{"compound": "Ag3PS4 (silver thiophosphate)", "space_group": "P-43m, no. 215", "system": "(111)-plane biaxial strain: +1.5%, cell clamped out of plane", "method": "DFT (r2SCAN)", "lowest optical phonon at the zone centre (negative if imaginary) [cm⁻¹]": 11.17}
{"compound": "Hf1 I6 Na2", "space_group": "R-3, no. 148", "method": "PET-OMat-S+D3(BJ) (machine-learned potential)", "lowest optical phonon at the zone centre (negative if imaginary) [cm⁻¹]": 28.20}
{"compound": "Ag1 Se4 Sr2 Y1", "space_group": "P2/m, no. 10", "system": "under 4 GPa", "method": "DFT (r2SCAN)", "lowest optical phonon at the zone centre (negative if imaginary) [cm⁻¹]": 34.96, "mean electronic relative permittivity": 6.266, "long-wavelength refractive index (mean over directions)": 2.503}
{"compound": "Ga2 Se6 Zn3", "space_group": "R3, no. 146", "system": "ε = +2% along [0001], all other strain components zero", "method": "DFT (PBEsol)", "lowest optical phonon at the zone centre (negative if imaginary) [cm⁻¹]": 53.10}
{"compound": "As1 Cl6 Cs2 Na1", "space_group": "Fm-3m, no. 225", "method": "DFT (PBEsol)", "lowest optical phonon at the zone centre (negative if imaginary) [cm⁻¹]": 31.41}
{"compound": "Al1 Ga1 In1 N3", "space_group": "P3m1, no. 156", "system": "(11-20) in-plane biaxial strain of -3%", "method": "DFT (PBEsol)", "lowest optical phonon at the zone centre (negative if imaginary) [cm⁻¹]": 87.98, "mean lattice thermal conductivity at 300 K [W/(m K)]": 65.67, "lattice thermal conductivity across the c axis at 300 K [W/(m K)]": 79.41, "lattice thermal conductivity along the c axis at 300 K [W/(m K)]": 38.19, "mean lattice thermal conductivity at 300 K with a single isotope of each element [W/(m K)]": 67.47}
{"compound": "Cl2 Se2 Th1", "space_group": "C2/m, no. 12", "method": "HSE06+D3(BJ)", "lowest optical phonon at the zone centre (negative if imaginary) [cm⁻¹]": 37.14}
{"compound": "Hf1 In1 Ir2", "space_group": "Fm-3m, no. 225", "method": "DFT (PBEsol)", "lowest optical phonon at the zone centre (negative if imaginary) [cm⁻¹]": 101.1}
{"compound": "Au1 Cd1 Cs1 Se2", "space_group": "Cmme, no. 67", "system": "(001) in-plane biaxial strain of +1.5%", "method": "DFT (r2SCAN)", "lowest optical phonon at the zone centre (negative if imaginary) [cm⁻¹]": 25.23, "mean electronic relative permittivity": 5.032, "long-wavelength refractive index (mean over directions)": 2.243}
{"compound": "Cu1 Ga1 Mg1 Pd1", "space_group": "F-43m, no. 216", "method": "GAM", "lowest optical phonon at the zone centre (negative if imaginary) [cm⁻¹]": 140.6}
{"compound": "LiZn2GaS4", "space_group": "I-42m", "method": "r2SCAN+D4", "lowest optical phonon at the zone centre (negative if imaginary) [cm⁻¹]": 102.3, "mean electronic relative permittivity": 5.038, "long-wavelength refractive index (mean over directions)": 2.244, "birefringence (extraordinary less ordinary index)": 0.026}
{"compound": "Al1 Cu1 Pt1 Ti1", "space_group": "F-43m, no. 216", "method": "AM05", "lowest optical phonon at the zone centre (negative if imaginary) [cm⁻¹]": 100.0}